According to DFT (r2SCAN), Au6Cu5Ge [Cmmm] has an average Bader volume of Cu of 11.1 Å³, an average Bader volume of Au of 18.4 Å³ and an average Bader volume of Ge of 14.0 Å³.
According to r2SCAN+rVV10, ZnCs2P2Se6 [P-1] has a stiffness matrix element C11 of 30.2 GPa, a stiffness matrix element C12 of 8.4 GPa, a stiffness matrix element C13 of 7.4 GPa, a stiffness matrix element C22 of 26.6 GPa, a stiffness matrix element C23 of 14.8 GPa and a stiffness matrix element C33 of 53.8 GPa.